compound  symmetry  method  shear modulus [GPa]  modulus of elasticity in tension [GPa]  Poisson ratio  theoretical density [g/cm3]  bulk modulus (K) [GPa]  universal anisotropy
manganese nickel platinum nitride MnNi2PtN  P4/mmm, No. 123  r²SCAN  88.5  233  0.31  11.2  209  0.14
intermetallic Ni5Cu  P4/mmm, No. 123  r²SCAN  96.4  251  0.30  9.28  209  0.89
cesium platinum selenide Cs2PtSe2  Immm, No. 71  r2SCAN+rVV10  14.2  37.4  0.31  6.52  31.5  3.9
Cu2MnAlSe4  I-42m  r²SCAN  18.7  51.2  0.37  4.94  65.6  1.0